According to RPBE-D3//r2SCAN+rVV10, HNMe2 adsorbed on α-cristobalite SiO2(101) with 4.9 F per nm² (molecularly adsorbed at 0.61 per nm²) (remark: not checked against measurements) has an adsorption energy, defined as E(adsorbate/surface) − E(surface) − E(free adsorbate) of -0.53 eV.

At the PBEsol level, the Σ9 (114)[1-10] symmetric tilt grain boundary in bcc Mo (pulled along its normal at 0 K with the lateral lattice held, 36-site bicrystal 4.5 Å across at its narrowest with boundaries 14 Å apart, 520 eV cutoff, strain counted from the clean bicrystal's length, tension positive) (remark: not fully relaxed) shows a normal stress at 14.25% strain of 17.3 GPa and a normal stress at 15% strain of 14.3 GPa.